crystal; system; method; remark; lg(r_net / s⁻¹) per site, competing pathways excluded, T = 150 °C; lg(r_net / s⁻¹) per site, competing pathways excluded, T = 250 °C; lg(r_net / s⁻¹) per site, competing pathways excluded, T = 350 °C
bare W(110); "reaction Hf(NEtMe)4 → C12H31HfN4* + H* (by C-H scission; Hf(NEtMe)4 = tetrakis(ethylmethylamido)hafnium) at a full inhibitor layer of aniline (bound by aniline → C6H6N* + ½ H2; 2.7 per nm²), less one molecule per cell,, 1.48 nm² cell, gas at 10 Pa"; transition-state theory on rev-vdW-DF2//r2SCAN+rVV10; "not checked against measurements; an unconfirmed saddle; assumes that the H is carried off; with estimated vibrations"; 0.2; -1.2; -2.2
a-SiO₂ with a surface OH coverage of 4.1 per nm²; "reaction O-H* + Ru(EtCp)2 → O-Ru(EtCp)* + EtCpH (Ru(EtCp)2 = bis(ethylcyclopentadienyl)ruthenium) at a full inhibitor layer of (dimethylamino)dimethyl(3,3,3-trifluoropropyl)silane (bound by SiMe2(C2H4CF3)(NMe2) + H* → SiC5H10F3* + C2H7N; 2.1 per nm²), at a gas pressure of 10 Pa, in a 1.45 nm² simulation cell"; transition-state theory on optB88-vdW//r2SCAN+rVV10; "not checked against measurements; an unconfirmed saddle; one patch of a glass that a learned potential made; the separated products may be too high; the slab has a lower form; with estimated vibrations"; -23.5; -19.6; -17.0